compound; case; method; remark; result
wurtzite GaN:Hf with 6.25% cation-site substitution and 2.08% of cation sites vacant for charge compensation; stress-free, single Ga₄₄Hf₃N₄₈ special quasirandom structure, lowest-barrier path found without constraints for polarization reversal in 48 formula units; HSE06 on r²SCAN+rVV10 geometries; -; theoretical band gap (at the transition state) 2.2 eV
hydroxylated anatase TiO2(001), with 4.7 terminal OH per nm²; "C atom (in C5H16NSi, which has no bond to the surface; bonded to 3 H and Si; C-Si 1.85 Å; one of 2 alike) of reacted SiMe3(NMe2) (turned into C5H16NSi (with H from the slab, with no bond to the surface)), coverage 0.78 per nm²"; r²SCAN+rVV10; "the real surface's full reconstruction is left out; other products may be lower"; "bond length C-H 1.09 Å; height above the adsorbate-free surface's top heavy atom 2.2 Å"
intermediate of the gas-phase ligand exchange Ni(CH2CHCH2)Cp + AlH3 → NiH(CH2CHCH2) + AlH2Cp; singlet state, old and new bonds both present; ωB97X-D3(BJ); -; "Ni-C distance (bond that the reaction breaks) 2.17 Å; Ni-C Mayer bond order (bond that the reaction breaks) 0.80; Al-H distance (bond that the reaction breaks) 1.73 Å; Al-H Mayer bond order (bond that the reaction breaks) 0.48; Ni-H distance (bond that the reaction forms) 1.55 Å; Ni-H Mayer bond order (bond that the reaction forms) 0.50"
3C-SiC (space group F-43m) doped with 1.5×10²¹ cm⁻³ N occupying 3.12% of the C sites; periodic neutral impurities, r2SCAN lattice of the undoped host, spin-orbit coupling neglected; r2SCAN; the same calculation in HSE06 missed its lab check; "optical effective mass (undoped host with as many electrons in rigid bands) 0.372 m_e; unscreened plasma energy (undoped host with as many electrons in rigid bands) 2.37 eV"
H₂/Co(0001), clean surface; coverage 1.19 per nm², reacted: split into 2 × H (on Co), 1 H-H bond opened; vdW-DF2; "the same calculation in r2SCAN+rVV10 missed its lab check; other products may be lower"; reactive adsorption energy from the gas (negative if exothermic) -0.16 eV
hydroxylated (-111) face of monoclinic-phase HfO₂ with singly coordinated OH at 2.3 nm⁻² and bridging OH at 2.3 nm⁻²; gain peak (mostly the antisymmetric C-H stretch of CH3 bonded to Si) in the infrared difference spectrum (after less before, reacting groups only, field normal to the surface, 20 cm-1 line width) of the step O-H* + SiMe3(NMe2) → O-SiMe3* + HNMe2, 1.3 nm² per periodic cell; r²SCAN+rVV10; "not checked against measurements; the product may have lower forms"; infrared intensity gained (per cell, as that of one line of the same height) 12 km/mol
an isolated pair of neutral He and Mn atoms; lowest electronic state found, relative to the separate atoms; scalar-relativistic CCSD(T); not checked against measurements; "interaction energy (0.6 Å apart) 73.91 eV; interaction energy (0.7 Å apart) 46.46 eV; interaction energy (0.8 Å apart) 29.98 eV; interaction energy (0.9 Å apart) 19.54 eV; interaction energy (1 Å apart) 13.02 eV; interaction energy (1.1 Å apart) 8.992 eV"
beta-N₄Si₃; substitutional germanium on the nitrogen site (Ge(N)), N site with Si coordination number 3 and average bond distance 1.73 Å, supercell moment 0 μB for charge +1, 1 μB for charge 0; HISS; "one charge is never the lowest (negative U); this method missed its lab check"; "transition level above valence band (+1/0) 3.96 eV; transition level below conduction band (+1/0) 2.66 eV"
amorphous-phase InGaZnO₄; "Zn atom (with a share of the trapped electrons; neighbours O at 1.93, 1.99 and 2.12 Å; nearest metal In at 2.69 Å; 2.92 Å from the defect) at interstitial H (charge -1; as a hydroxyl; nearest metals Ga at 2.5 Å, In at 2.6 Å, Zn at 2.8 Å, Zn at 2.9 Å and In at 3.1 Å)"; r2SCAN; "not checked against measurements; a learned potential made the glass; it may ionize in a larger cell; metals trap two of the electrons, and in HSE06 such forms are almost never as stable as charge +1; without the cell's charged background, about 0.2 eV higher per unit of positive charge; with the core hole its sign may differ"; "initial-state Zn 1s binding-energy shift (relative to its element's mean in the defect-free film) 0.55 eV; initial-state Zn 1s binding-energy shift (relative to the same atom without the defect) 0.70 eV"
lone hafnium (Hf) atom on free-standing monolayer h-BN with a six-atom vacancy (one ring) singly H-terminated at each of 6 rim atoms; -; rev-vdW-DF2 on r²SCAN+rVV10 geometries; "the same calculation in r2SCAN+rVV10 missed its lab check; a lower state that displaces an atom of the sheet isn't counted"; "binding energy (at its deepest site, against the free atom, positive if bound) 1.14 eV; energy relative to an adatom on the pristine sheet (at its deepest site) -0.36 eV"
P21/c HfO₂ with 3.12% of the cations replaced by Ca, charge-balanced by O vacancies at 1.56% site concentration; epitaxial constraint: polar phase (001), biaxial strain -3%, orientation of lowest energy for this phase, 1 SQS, Hf₃₁CaO₆₃; r²SCAN+rVV10; -; "effective coordination number of Ca 5.7; mean bond length of Ca 2.236 Å; effective coordination number of Hf 6.5; mean bond length of Hf 2.096 Å; effective coordination number of O 3.4; mean bond length of O 2.098 Å"
gas-phase conversion of InF₃ to In(HCOO)F₂ via protonolysis by HCOOH with release of HF; -; ωB97X-D3(BJ); -; "reaction entropy at 298 K and 1 bar -26.8 J/(mol K); zero-point contribution to the reaction enthalpy -5.7 kJ/mol"